DFT results

compound	space group	functional	energy of formation [eV per atom]
defect chalcopyrite HgGa2Te4	I-4	HSEsol	-0.39